r²SCAN predicts that the (001) facet of PdBi$_{2}$Li$_{8}$O$_{10}$ (#12) (terminated by Li over O) has an outer atoms move out from slab middle (Li) of -0.12 Å.
r²SCAN predicts that the (010) facet of RhBi$_{2}$CaO$_{6}$ (#14) (terminated by half a layer of O over O, BiO, CaRh, BiO, O, 2 O and O) has an outer atoms move out from slab middle (O) of -0.94 Å.
r²SCAN+rVV10 gives the (110) facet of rock salt lanthanum monoselenide (#225) (terminated by half a layer of LaSe over LaSe) an outer atoms move out from slab middle (La) of -0.33 Å and an outer atoms move out from slab middle (Se) of 0.10 Å.
r²SCAN predicts that the (110) surface of Sc6Mg2N (Fm-3m) (ending in 2 Sc over Sc2Mg2N) has an outer atoms move out from slab middle (Sc) of -0.05 Å.
r²SCAN predicts that the (10$\bar{1}$1) facet of L11 AgPt (terminated by half a layer of Pt over Ag) has an outer atoms move out from slab middle (Pt) of -0.45 Å.
r²SCAN predicts that the (001) facet of Al$_{2}$La$_{2}$Ge (#63) (terminated by Al2La2Ge over Al2La2Ge) has an outer atoms move out from slab middle (La) of -0.03 Å and an outer atoms move out from slab middle (Ge) of -0.29 Å.
r²SCAN predicts that the (001) facet of BaZn$_{2}$B$_{2}$O$_{6}$ (#19) (terminated by half a layer of O over Ba, B, O, Zn, 3 O, Zn, BO, BO, Zn, 3 O, Zn, O, B, Ba, 2 O and Ba) has an outer atoms move out from slab middle (O) of -0.13 Å.
r²SCAN predicts that the (111) surface of Heusler LuNi2Sn (Fm-3m) (ending in half a plane of Lu over Ni) has an outer atoms move out from slab middle (Lu) of 0.03 Å.
r²SCAN gives the (100) facet of AuMn (#123) (terminated by half a layer of Au over Mn) an outer atoms move out from slab middle (Au) of -0.12 Å.
r²SCAN predicts that the (001) facet of Al$_{4}$BaO$_{7}$ (#15) (terminated by O over O and Al$_{2}$O) has an outer atoms move out from slab middle (O) of -0.26 Å.
r²SCAN predicts that the (10$\bar{1}$4) facet of Al$_{6}$PtLa$_{2}$Si$_{4}$ (#166) (terminated by Si over LaAl$_{2}$) has an outer atoms move out from slab middle (Si) of -0.13 Å.
r²SCAN+rVV10 predicts that the (011) surface of CsCuS4 (P212121) (ending in Cs over S) has an outer atoms move out from slab middle (Cs) of -0.36 Å.
r²SCAN predicts that the (010) facet of NiLa$_{3}$ (#62) (terminated by La over LaNi) has an outer atoms move out from slab middle (La) of -0.15 Å.
r²SCAN+U predicts that the (01$\bar{1}$2) facet of SrMnC$_{2}$O$_{6}$ (#148) (terminated by half a layer of O over C, O, half a layer of O and SrMn) has an outer atoms move out from slab middle (O) of -1.76 Å.
r²SCAN predicts that the (010) facet of Mo$_{3}$KCsO$_{10}$ (#2) (terminated by K over O) has an outer atoms move out from slab middle (K) of -0.25 Å.
r²SCAN+U gives the (10$\bar{1}$4) facet of ilmenite nickel titanate (#148) (terminated by O over 2 O) an outer atoms move out from slab middle (O) of -0.08 Å.
r²SCAN+rVV10 predicts that the (0001) facet of SiAsSe$_{3}$ (#148) (terminated by 3 Se over Si) has an outer atoms move out from slab middle (Se) of 0.12 Å.
r²SCAN gives the (123) facet of SnIn$_{5}$Mg$_{6}$ (#71) (terminated by SnIn5Mg6 over SnIn5Mg6) an outer atoms move out from slab middle (In) of 0.05 Å, an outer atoms move out from slab middle (Mg) of -0.01 Å and an outer atoms move out from slab middle (Sn) of 0.01 Å.
r²SCAN predicts that the (010) facet of Au$_{2}$PdF$_{8}$ (#14) (terminated by F over Au) has an outer atoms move out from slab middle (F) of 0.35 Å.
r²SCAN predicts that the (001) surface of BaAlF5 (P212121) (ending in 2 F over Ba) has an outer atoms move out from slab middle (F) of 0.00 Å.
r²SCAN+rVV10 predicts that the (100) facet of Bi$_{2}$SrO$_{4}$ (#12) (terminated by Bi over 2 O) has an outer atoms move out from slab middle (Bi) of 0.01 Å.
r²SCAN predicts that the (001) surface of Ho2Zn(SO4)2(TeO3)2 (P-1) (ending in Ho over O) has an outer atoms move out from slab middle (Ho) of -0.54 Å.
r²SCAN+rVV10 predicts that the (110) facet of CrBa$_{5}$N$_{5}$ (#12) (terminated by N over Ba and Ba) has an outer atoms move out from slab middle (N) of -0.33 Å.
r²SCAN predicts that the (101) facet of Fe$_{2}$USi$_{2}$ (#139) (terminated by half a layer of U over Fe) has an outer atoms move out from slab middle (U) of -0.27 Å.
r²SCAN+rVV10 gives the (0001) surface of Sc2CF2 (R-3m) (ending in F over Sc) an outer atoms move out from slab middle (F) of 0.00 Å.
r²SCAN gives the (0001) facet of Sc$_{2}$AsS (#166) (terminated by half a layer of S over Sc) an outer atoms move out from slab middle (S) of -0.12 Å.
r²SCAN gives the (10$\bar{1}$4) facet of K$_{4}$Ru(NO$_{2}$)$_{6}$ (potassium hexanitroruthenate(II)) (#148) (terminated by O over O, K (out of KN), N (out of KN), O and K) an outer atoms move out from slab middle (O) of -0.06 Å.
r²SCAN+U predicts that the (001) facet of Fe$_{2}$Sr$_{3}$O$_{5}$Cl$_{2}$ (#139) (terminated by Cl over Sr) has an outer atoms move out from slab middle (Cl) of 0.04 Å.
r²SCAN gives the (10$\bar{1}$0) facet of Rh$_{3}$LaSi$_{2}$ (#191) (terminated by half a layer of LaRh over Si) an outer atoms move out from slab middle (La) of -0.36 Å and an outer atoms move out from slab middle (Rh) of -0.18 Å.
r²SCAN gives the (110) facet of IrMg$_{6}$ (#63) (terminated by Mg over 2 Mg) an outer atoms move out from slab middle (Mg) of -0.41 Å.
r²SCAN predicts that the (10$\bar{1}$0) facet of CuLi$_{2}$As (#194) (terminated by half a layer of Cu over Li$_{2}$As) has an outer atoms move out from slab middle (Cu) of -0.37 Å.
r²SCAN gives the (001) facet of α-barium pyrophosphate (terminated by Ba over 2 O) an outer atoms move out from slab middle (Ba) of -0.63 Å.